With r2SCAN meta-GGA, we obtain for Ga on As's site next to Ga on As's site in zinc-blende GaAs (F-43m) (charge -2) a Bader charge of Ga (mean over 2 atoms 1.8 Å from the defect's centre, the lower in value of 2 sorts there) of -0.03 e, a Bader charge of Ga (one atom 1.8 Å from the defect's centre, the higher in value of 2 sorts there) of 0.31 e, a Bader charge of Ga (mean over 4 atoms 3.1 Å from the defect's centre) of 0.44 e, a Bader charge of As (mean over 2 atoms 3.5 Å from the defect's centre) of -0.68 e, a Bader charge of Ga (mean over 2 atoms 4.0 Å from the defect's centre) of 0.46 e and a Bader charge of As (one atom 4.5 Å from the defect's centre) of -0.67 e.

Calculations on Ge on P's site in zinc-blende GaP (F-43m) (charge -1) with r2SCAN meta-GGA yield a Bader charge of Ga (mean over 4 atoms 2.4 Å from the defect's centre) of 0.64 e and a Bader charge of P (mean over 12 atoms 3.9 Å from the defect's centre) of -0.80 e.

With r2SCAN meta-GGA, we obtain for Li on Ga's site next to S on O's site in beta-Ga2O3 (C2/m) (charge -2, on the O site with 3 Ga at 1.84 to 1.94 Å and the Ga site with 4 O at 1.84 to 1.87 Å, atom: Ga with 5 O at 1.95 to 2.13 Å and 1 S at 2.24 Å, 2.2 Å from the defect) a Bader charge of Ga (ground state) of 1.85 e and a change in the Bader charge of Ga (from the perfect crystal) of -0.15 e.

With r2SCAN meta-GGA, we obtain for a Li–Zn defect pair (Li(i)–Zn(Ga)) in wurtzite gallium(III) nitride (P63mc, hexagonal) (net charge 0 e) a Bader charge of Ga (one atom 3.6 Å from the defect's centre) of 1.59 e, a Bader charge of Ga (one atom 4.0 Å from the defect's centre) of 1.62 e and a Bader charge of Ga (one atom 4.1 Å from the defect's centre) of 1.62 e.

Calculations on a Ga–C defect pair (Ga(Hf)–C(O)) in ordered Hf0.5Zr0.5O2 (Pc, monoclinic) (polar orthorhombic phase, Hf and Zr in alternate (001) planes, charge -3, on the O site with 2 Hf at 2.12 to 2.24 Å and 2 Zr at 2.15 to 2.26 Å, atom: Ga with 1 C at 1.94 Å and 4 O at 1.94 to 2.44 Å, part of the defect) with r2SCAN meta-GGA yield a Bader charge of Ga (ground state) of 1.70 e.

With r2SCAN meta-GGA, we obtain for Ga diffusing interstitially in MoN (molybdenum mononitride) (Pnma, orthorhombic) (axes b < c < a) a Bader charge of Ga (at the transition state) of 0.69 e, a magnetic moment of Ga (at the transition state) of 0 μB, a relaxation volume (at the transition state) of 21.4 Å³, a shortest Ga-N distance (at the transition state) of 1.78 Å and a shortest Ga-Mo distance (at the transition state) of 2.26 Å.

With r2SCAN meta-GGA, we obtain for vacancy-mediated migration of Ga in titanium aluminum nitride (TiAlN2) (I41/amd, tetragonal) (ordered alloy, substitutional on the N site, paired with a N vacancy) a Bader charge of Ga (in the lowest state) of -2.07 e, a magnetic moment of Ga (in the lowest state) of 0 μB, a relaxation volume (in the lowest state) of 15.1 Å³, a shortest Ga-Al distance (in the lowest state) of 2.19 Å and a shortest Ga-Ti distance (in the lowest state) of 2.29 Å.

Calculations on a surface Ga atom (bonded to 3 As, and to 2 O of the adsorbate; 2.1 Å below the adsorbate-free surface's top heavy atom) beside reacted O3 (split into O2 (on As and Ga) and O (on As and Ga)) on bare In0.5Ga0.5As (110) substrate (surface coverage 0.69 nm⁻²) with r2SCAN on r2SCAN+rVV10 geometries (remark: the alloy is an ordered stand-in; other products may be lower) yield a Bader charge of Ga (ground state) of 1.20 e and a Bader charge of Ga (with the core hole, counting its charge) of 1.22 e.

Calculations on a Ga atom occupying a Mo lattice site in Mo-Al compound Mo3Al (Pm-3n, cubic) with r2SCAN meta-GGA yield a Bader charge of Ga of -0.33 e, a magnetic moment of Ga of 0 μB, a relaxation volume of 1.1 Å³, a shortest Ga-Mo distance of 2.53 Å and a shortest Ga-Al distance of 2.75 Å.